crystal, symmetry, case, theory, remark, result
monoclinic IrN2, "P21/c, #14", C_{i}, r²SCAN, -, volume that one added C atom takes up 11.3 Å³; change of the cell's net moment with one C atom added 0.00 μB
Ni3Si4, R-3m, interstitial C, r²SCAN, -, volume that one added C atom takes up 7.3 Å³; change of the cell's net moment with one C atom added 0.00 μB
AlB2-type ZrB2, "P6/mmm, #191", C_{i}, r²SCAN, -, volume that one added C atom takes up 11.0 Å³; change of the cell's net moment with one C atom added 0.00 μB
orthorhombic Zr2HfN4, "Cmcm, #63", C_{i}, r²SCAN, -, volume that one added C atom takes up 5.4 Å³; change of the cell's net moment with one C atom added 0.00 μB
Hf2ZrN2, R-3m, interstitial C, r²SCAN, with one N atom pushed out of its site, volume that one added C atom takes up 1.9 Å³
orthorhombic ScSi3, "Cmcm, #63", C_{i}, r²SCAN, with one Si atom pushed out of its site, volume that one added C atom takes up 0.0 Å³
orthorhombic PbZr3O, "Cmcm, #63", C_{i}, r²SCAN, with one O atom pushed out of its site, volume that one added C atom takes up 10.1 Å³
rhombohedral Zr2MgN, "R-3m, #166", C_{i}, r²SCAN, -, volume that one added C atom takes up -0.7 Å³; change of the cell's net moment with one C atom added 0.00 μB
Ni2Sn, P63/mmc, interstitial C, r²SCAN, -, volume that one added C atom takes up 15.3 Å³; change of the cell's net moment with one C atom added 0.00 μB
orthorhombic Al5Pd6, "Immm, #71", C_{i}, r²SCAN, -, volume that one added C atom takes up 4.1 Å³; change of the cell's net moment with one C atom added 0.00 μB
orthorhombic IrLaO3, "Pnma, #62", C_{i}, r²SCAN, -, volume that one added C atom takes up 13.5 Å³; change of the cell's net moment with one C atom added 0.00 μB
La18Ni12O41, Cm, interstitial C, r2SCAN+U, -, volume that one added C atom takes up 47.5 Å³; change of the cell's net moment with one C atom added 1.29 μB
rhombohedral ordered Hg0.5Cd0.5Te, "R3m, #160", C_{i}, r2SCAN+rVV10, -, volume that one added C atom takes up -1.3 Å³; change of the cell's net moment with one C atom added 0.00 μB
cubic Cu6CaO8, "Fm-3m, #225", C_{i}, r²SCAN, -, volume that one added C atom takes up 45.7 Å³; change of the cell's net moment with one C atom added 0.23 μB
orthorhombic SmCsSiS4, "P212121, #19", C_{i}, r2SCAN+rVV10, 4f moments left out, volume that one added C atom takes up 12.2 Å³; change of the cell's net moment with one C atom added 0.00 μB
orthorhombic GaZn, "Cmcm, #63", C_{i}, r²SCAN, -, volume that one added C atom takes up 29.6 Å³; change of the cell's net moment with one C atom added 0.00 μB
tetragonal Cu3AsTe4, "I-42m, #121", C_{i}, r2SCAN+rVV10, -, volume that one added C atom takes up 0.6 Å³; change of the cell's net moment with one C atom added 0.00 μB